At the HSE06 hybrid DFT level, the point defect Moᵢ in gallium(III) nitride (charge +3, spin 3/2, about Cs symmetry, nucleus: Ga with 4 N at 1.81 to 2.07 Å and 1 Mo at 2.44 Å, 2.44 Å from the atom with the most spin, mean of 2 alike) (remark: the isotropic part lacks core polarization) shows an A_iso(⁶⁹Ga) of -32.7 MHz and an anisotropic part (A∥ − a_iso)/2 of the ⁶⁹Ga hyperfine interaction of 2.67 MHz.